Calculated properties

Within HSE06 ΔSCF on r2SCAN+rVV10 geometries, a Te atom (in C3H9ClSbSiTe; bonded to Si and Sb) of the adsorbed product of the step O-SbCl2* + Te(SiMe3)2 → O-SbCl(Te(SiMe3))* + SiMe3Cl (earlier: SbCl3 binds at O-H and loses Cl as HCl) on (101) surface of α-cristobalite SiO<sub>2</sub> with a single-silanol density of 4.9 nm⁻² (coverage 0.61 per nm²) (remark: its lab check passed, but had no case like this; its calibration, in a metal, may not carry over; the product may have lower forms; less sure, as electrons probably drifted into a level that the hole pulls down) is found to have an E<sub>B</sub>(Te 3d5/2) (adsorbate-free surface E<sub>vac</sub> = 0, calibrated to one experimental line) of 578.51 eV.